DFT results

amorphous indium gallium zinc oxide with an atomic ratio of In:Ga:Zn = 1:3:6, In atom (neighbours O at 2.10, 2.11, 2.13, 2.21 and 2.29 Å; nearest metal Zn at 3.19 Å; 4.59 Å from the defect) at an O vacancy holding one H (charge 0; as H on metal; the missing O was bonded to 1 Ga and 3 Zn; nearest metals Zn at 1.5 Å, Zn at 1.9 Å, Zn at 2.3 Å, Ga at 2.5 Å and In at 3.6 Å) by HSE06 on r2SCAN geometries (remark: a learned potential made the glass; it may ionize in a larger cell; this form is never the stable one in HSE06) => net s spin on the atom (in its PAW sphere) 0.006 electrons, net p spin on the atom (in its PAW sphere) 0.004 electrons, net d spin on the atom (in its PAW sphere) 0.001 electrons
low-density amorphous InGaZnO4 (5.24 g/cm³), In atom (neighbours O at 2.14, 2.15, 2.21, 2.21, 2.30 and 2.40 Å; nearest metal Ga at 3.14 Å; 4.56 Å from the defect) at an O vacancy holding one H (charge 0; as H on metal; the missing O was bonded to 2 Ga and 1 Zn; nearest metals Zn at 1.8 Å, Ga at 2.0 Å, Ga at 2.8 Å, Ga at 3.7 Å and Ga at 4.0 Å) by LAK on r2SCAN geometries (remark: a learned potential made the glass; this form is never the stable one in HSE06) => net s spin on the atom (in its PAW sphere) 0.003 electrons, net p spin on the atom (in its PAW sphere) 0.002 electrons, net d spin on the atom (in its PAW sphere) 0.001 electrons
amorphous indium gallium zinc oxide with an atomic ratio of In:Ga:Zn = 3:2:1, O atom (neighbours Ga at 1.82 Å (which has 4 O), In at 2.15 Å (4 O), Zn at 2.16 Å (5 O), Zn at 2.28 Å (4 O); 2.67 Å from the defect) at an O vacancy with one H 2.8 Å away (charge 0; as H on metal; the missing O was bonded to 1 In, 1 Ga and 2 Zn; the metals nearest to the vacant site are Ga at 2.0 Å, In at 2.0 Å, Zn at 2.2 Å, Zn at 2.5 Å and In at 3.6 Å) by HSE06 on r2SCAN geometries (remark: a learned potential made the glass; it may ionize in a larger cell; this form is never the stable one in HSE06) => net s spin on the atom (in its PAW sphere) 0.005 electrons, net p spin on the atom (in its PAW sphere) 0.040 electrons
a-In-Ga-O (cation ratio In:Ga = 1:2), O atom (neighbours Ga at 1.86 Å (which has 4 O), Ga at 1.97 Å (4 O), Ga at 2.07 Å (5 O); 1.7 Å from the defect) at an O vacancy holding one H (charge 0; as H on metal; the missing O was bonded to 4 Ga; nearest metals Ga at 1.7 Å, Ga at 2.0 Å, Ga at 2.1 Å, Ga at 2.1 Å and Ga at 3.3 Å) by r²SCAN (remark: a learned potential made the glass; this form is never the stable one in HSE06) => net s spin on the atom (in its PAW sphere) 0.009 electrons, net p spin on the atom (in its PAW sphere) 0.083 electrons
amorphous In-Zn oxide (In:Zn = 1:1), Zn atom (neighbours O at 1.94, 2.03 and 2.03 Å; H at 1.68 Å; nearest metal In at 2.94 Å; 1.68 Å from the defect) at an O vacancy holding one H (charge 0; as H on metal; the missing O was bonded to 2 In and 1 Zn; nearest metals Zn at 1.9 Å, In at 2.1 Å, In at 2.9 Å, In at 3.2 Å and In at 3.4 Å) by r²SCAN (remark: a learned potential made the glass; it may ionize in a larger cell; this form is never the stable one in HSE06) => net s spin on the atom (in its PAW sphere) 0.004 electrons, net p spin on the atom (in its PAW sphere) 0.006 electrons, net d spin on the atom (in its PAW sphere) 0.003 electrons
a-Ga-Zn-O (cation ratio Ga:Zn = 2:1), H atom (neighbours Ga at 1.66 Å (which has 3 O), Ga at 1.79 Å (3 O); nearest O at 2.52 and 2.67 Å) at an O vacancy holding one H (charge 0; as H on metal; the missing O was bonded to 3 Ga; nearest metals Ga at 1.7 Å, Ga at 2.0 Å, Ga at 2.0 Å, Zn at 3.5 Å and Ga at 3.5 Å) by r²SCAN (remark: a learned potential made the glass; this form is never the stable one in HSE06) => net s spin on the atom (in its PAW sphere) 0.034 electrons
a-In-Ga-O (cation ratio In:Ga = 1:5), In atom (neighbours O at 2.08, 2.10, 2.10, 2.17 and 2.38 Å; nearest metal Ga at 3.05 Å; 4.98 Å from the defect) at an O vacancy holding one H (charge 0; as H on metal; the missing O was bonded to 1 In and 2 Ga; nearest metals Ga at 1.8 Å, Ga at 2.2 Å, In at 2.2 Å, Ga at 2.9 Å and Ga at 3.3 Å) by LAK on r2SCAN geometries (remark: a learned potential made the glass; it may ionize in a larger cell; this form is never the stable one in HSE06) => net s spin on the atom (in its PAW sphere) 0.006 electrons, net p spin on the atom (in its PAW sphere) 0.003 electrons, net d spin on the atom (in its PAW sphere) 0.001 electrons
amorphous indium gallium zinc oxide with an atomic ratio of In:Ga:Zn = 10:1:1, In atom (neighbours O at 2.10, 2.17, 2.24 and 2.35 Å; nearest metal In at 3.16 Å; 2.08 Å from the defect) with the most spin in its sphere at an O vacancy holding one H (charge 0; as H on metal; the missing O was bonded to 2 In and 1 Ga; nearest metals In at 2.1 Å, Ga at 2.2 Å, In at 2.4 Å, Zn at 3.8 Å and In at 3.9 Å) by HSE06 on r2SCAN geometries (remark: a learned potential made the glass; it may ionize in a larger cell; this form is never the stable one in HSE06) => net s spin on the atom (in its PAW sphere) 0.185 electrons, net p spin on the atom (in its PAW sphere) 0.076 electrons, net d spin on the atom (in its PAW sphere) 0.003 electrons
amorphous In-Zn oxide (In:Zn = 1:2), Zn atom (neighbours O at 1.92, 1.94 and 1.97 Å; nearest metal Zn at 2.75 Å; 1.89 Å from the defect) at an O vacancy with one H 2.7 Å away (charge 0; as H on metal; the missing O was bonded to 1 In and 3 Zn; the metals nearest to the vacant site are Zn at 1.8 Å, Zn at 1.9 Å, Zn at 1.9 Å, In at 2.6 Å and In at 2.9 Å) by r²SCAN (remark: a learned potential made the glass; it may ionize in a larger cell; this form is never the stable one in HSE06) => net s spin on the atom (in its PAW sphere) 0.026 electrons, net p spin on the atom (in its PAW sphere) 0.040 electrons, net d spin on the atom (in its PAW sphere) 0.015 electrons
a-Ga-Zn-O (cation ratio Ga:Zn = 5:1), O atom (neighbours Ga at 1.81 Å (which has 3 O), Ga at 1.96 Å (4 O), Zn at 2.11 Å (6 O); 2.78 Å from the defect) at an O vacancy (charge +1; the missing O was bonded to 3 Ga; nearest metals Ga at 1.5 Å, Ga at 1.7 Å, Ga at 3.0 Å, Ga at 3.2 Å and Ga at 3.6 Å) by r²SCAN (remark: a learned potential made the glass; this form is never the stable one in HSE06) => net s spin on the atom (in its PAW sphere) 0.005 electrons, net p spin on the atom (in its PAW sphere) 0.059 electrons
amorphous In-Ga-Zn oxide (In:Ga:Zn = 1:4:1), In atom (neighbours O at 2.10, 2.15, 2.21 and 2.58 Å; nearest metal Ga at 2.98 Å; 3.49 Å from the defect) with the most spin in its sphere at an O vacancy holding one H (charge 0; as H on metal; the missing O was bonded to 3 Ga and 1 Zn; nearest metals Ga at 1.7 Å, Ga at 1.9 Å, Ga at 2.5 Å, Zn at 2.7 Å and Ga at 3.6 Å) by r²SCAN (remark: a learned potential made the glass; it may ionize in a larger cell; this form is never the stable one in HSE06) => net s spin on the atom (in its PAW sphere) 0.189 electrons, net p spin on the atom (in its PAW sphere) 0.059 electrons, net d spin on the atom (in its PAW sphere) 0.005 electrons
amorphous In-Ga oxide (In:Ga = 3:1), In atom (neighbours O at 2.12, 2.17, 2.18, 2.21, 2.22 and 2.32 Å; nearest metal In at 3.27 Å; 5.33 Å from the defect) at an O vacancy holding one H (charge 0; as H on metal; the missing O was bonded to 2 In and 1 Ga; nearest metals In at 2.0 Å, Ga at 2.2 Å, Ga at 2.9 Å, In at 3.3 Å and In at 3.6 Å) by LAK on r2SCAN geometries (remark: a learned potential made the glass; it may ionize in a larger cell; this form is never the stable one in HSE06) => net s spin on the atom (in its PAW sphere) 0.008 electrons, net p spin on the atom (in its PAW sphere) 0.002 electrons, net d spin on the atom (in its PAW sphere) 0.001 electrons